## (101) surface of α-cristobalite SiO<sub>2</sub> with 4.9 Q³ silanols/nm², band of the torsion of OH bonded to Si (one mode per cell) at the reacting site before the step O-HfCl3* + iPrOH → O-HfCl2(OiPr)* + HCl (earlier: HfCl4 binds at O-H and loses Cl as HCl), simulation cell of 1.6 nm²
rev-vdW-DF2 results
remark: such values missed their lab check in r2SCAN+rVV10
harmonic vibrational frequency: 501 1/cm